1. monoclinic Ru₂CaS₅O (Cm, No. 8): SevenNet-0 (machine-learned potential) compression modulus 78 GPa